{"formula": "alpha-Al2O3", "sg": "R-3c", "case": "F on O's site next to Ga on Al's site, charge 0, spin 1/2, about C1 symmetry, nucleus: F with 3 Al at 1.80 to 2.10 Å, part of the defect, 2.29 Å from the atom with the most spin", "xc": "r²SCAN on HSE06 geometries", "remark": "this charge is never the stable one", "net spin on the atom (in its Voronoi cell) [electrons]": 0.111}
{"formula": "HfO2", "sg": "Pca21", "case": "Si on Hf's site next to a vacancy of O, charge -1, spin 1/2, on the O site with 3 Hf at a mean 2.10 Å, about C1 symmetry, nucleus: Si with 2 O at 1.74 to 1.75 Å, part of the defect and with the most spin", "xc": "PBEsol on HSE06 geometries", "remark": "the electron may be partly the host's own", "net spin on the atom (in its Voronoi cell) [electrons]": 0.443}
{"formula": "rutile TiO2", "sg": "No. 136", "case": "Ni_Ti, charge +1, spin 1/2, about C1 symmetry, nucleus: Ni with 6 O at 1.85 to 1.89 Å, part of the defect, 1.85 Å from the atom with the most spin", "xc": "DD-PBE0 on HSE06 geometries", "remark": "this charge is never the stable one; the ground state is unsure", "net spin on the atom (in its Voronoi cell) [electrons]": 0.005}
{"formula": "4H-SiC", "case": "pair made of a P substitutional on Si and a vanadium substitutional on Si, 4H polytype, charge 0, spin 1, on the quasi-cubic site of Si and the quasi-cubic site of Si, about C1 symmetry, nucleus: V with 4 C at 2.01 to 2.06 Å, part of the defect and with the most spin", "xc": "DD-PBE0 on HSE06 geometries", "net spin on the atom (in its Voronoi cell) [electrons]": 1.828}
{"formula": "GaN", "case": "B_Ga-Mn_Ga associate, charge -1, spin 5/2, about C1 symmetry, nucleus: Mn with 4 N at 2.07 to 2.12 Å, part of the defect and with the most spin", "xc": "r²SCAN on HSE06 geometries", "net spin on the atom (in its Voronoi cell) [electrons]": 4.487}
{"formula": "β-Si3N4", "sg": "No. 176", "case": "Pd_Si, charge -1, spin 3/2, about Cs symmetry, nucleus: Si with 4 N at 1.68 to 1.75 Å, 2.96 Å from the atom with the most spin", "xc": "PBEsol on HSE06 geometries", "remark": "the ground state is unsure", "net spin on the atom (in its Voronoi cell) [electrons]": 0.016}
{"formula": "GaAs", "case": "Te_As-Va_Ga associate, charge -1, spin 1/2, about Cs symmetry, nucleus: As with 3 Ga at 2.45 Å, with the most spin", "xc": "DD-PBE0 on HSE06 geometries", "remark": "sensitive to the k-mesh", "net spin on the atom (in its Voronoi cell) [electrons]": 0.376}
{"formula": "zinc-blende SiGe", "sg": "F-43m", "case": "interstitial Co, an ordered alloy, charge +1, spin 1, about Td symmetry, nucleus: Si with 4 Ge at 2.40 Å, 4.61 Å from the atom with the most spin, mean of 12 alike", "xc": "r²SCAN on HSE06 geometries", "net spin on the atom (in its Voronoi cell) [electrons]": 0.009}
{"formula": "C", "sg": "No. 227", "case": "Fe_C, charge -1, spin 1/2, about C3v symmetry, nucleus: C with 4 C at 1.49 to 1.55 Å, 2.64 Å from the atom with the most spin, mean of 3 alike", "xc": "r²SCAN on HSE06 geometries", "net spin on the atom (in its Voronoi cell) [electrons]": 0.019}
{"formula": "HfZrO4", "sg": "No. 7", "case": "Sr_Hf-Va_O associate, polar orthorhombic phase, Hf and Zr in alternate (001) planes, charge -1, spin 1/2, on the O site with 2 Hf and 1 Zr at a mean 2.11 Å, about C1 symmetry, nucleus: O with 2 Hf at 2.09 to 2.33 Å and 2 Zr at 2.16 to 2.24 Å, 2.24 Å from the atom with the most spin", "xc": "r²SCAN on HSE06 geometries", "net spin on the atom (in its Voronoi cell) [electrons]": 0.078}
{"formula": "monoclinic ZrO2", "case": "Ge_Zr-Si_Zr associate, charge -1, spin 1/2, about C1 symmetry, nucleus: Si with 4 O at 1.65 to 1.71 Å, part of the defect, 3.95 Å from the atom with the most spin", "xc": "r²SCAN on HSE06 geometries", "remark": "this charge is never the stable one", "net spin on the atom (in its Voronoi cell) [electrons]": 0.002}
{"formula": "GaP", "case": "Si_Ga-Va_Ga associate, charge +1, spin 3/2, about Cs symmetry, nucleus: P with 4 Ga at 2.36 to 2.37 Å, 3.79 Å from the atom with the most spin, mean of 2 alike", "xc": "hybrid DFT (HSE06)", "remark": "the ground state is unsure", "net spin on the atom (in its Voronoi cell) [electrons]": 0.047, "net s spin on the atom (in its PAW sphere) [electrons]": 0.002, "net p spin on the atom (in its PAW sphere) [electrons]": 0.029}
{"formula": "Si", "case": "S_Si-N_i associate, charge 0, spin 1/2, about Cs symmetry, nucleus: Si with 1 N at 1.77 Å and 3 Si at 2.24 to 2.34 Å, 4.38 Å from the atom with the most spin", "xc": "r²SCAN on HSE06 geometries", "remark": "the cell is far too small for this state", "net spin on the atom (in its Voronoi cell) [electrons]": 0.014}
{"formula": "low quartz (SiO2)", "case": "Hf_Si-Sn_Si associate, charge -1, spin 1/2, about C1 symmetry, nucleus: Hf with 4 O at 1.87 to 1.94 Å, part of the defect, 3.49 Å from the atom with the most spin", "xc": "PBEsol on HSE06 geometries", "remark": "a lower, rearranged state exists", "net spin on the atom (in its Voronoi cell) [electrons]": 0.002}
{"formula": "hexagonal La2O3", "sg": "P-3m1", "case": "Si on La's site next to interstitial H, charge +1, spin 1/2, about C1 symmetry, nucleus: Si with 4 O at 1.64 to 1.67 Å, part of the defect, 4.07 Å from the atom with the most spin", "xc": "r²SCAN on HSE06 geometries", "remark": "this charge is never the stable one; probably depends on the cell's size", "net spin on the atom (in its Voronoi cell) [electrons]": 0.003}
{"formula": "sinoite (Si2N2O)", "case": "B_Si-O_N associate, charge +1, spin 1/2, about C1 symmetry, nucleus: Si with 1 O at 1.60 Å and 3 N at 1.69 to 1.82 Å, 1.82 Å from the atom with the most spin", "xc": "hybrid DFT (HSE06)", "net spin on the atom (in its Voronoi cell) [electrons]": -0.006, "net s spin on the atom (in its PAW sphere) [electrons]": -0.003, "net p spin on the atom (in its PAW sphere) [electrons]": -0.008, "net d spin on the atom (in its PAW sphere) [electrons]": 0.001}
{"formula": "zircon-type ZrSiO4", "case": "Al_Si-Va_O associate, charge 0, spin 1/2, about Cs symmetry, nucleus: Si with 4 O at 1.63 to 1.65 Å, 5.51 Å from the atom with the most spin", "xc": "r²SCAN on HSE06 geometries", "net spin on the atom (in its Voronoi cell) [electrons]": 0.004}
{"formula": "HfSiO4", "sg": "I41/amd", "case": "La on Hf's site next to Y on Hf's site, charge 0, spin 1, about C1 symmetry, nucleus: Y with 8 O at 2.19 to 2.60 Å, part of the defect, 5.77 Å from the atom with the most spin", "xc": "DD-PBE0 on HSE06 geometries", "remark": "the defect's images may have set the spin's place", "net spin on the atom (in its Voronoi cell) [electrons]": -0.004}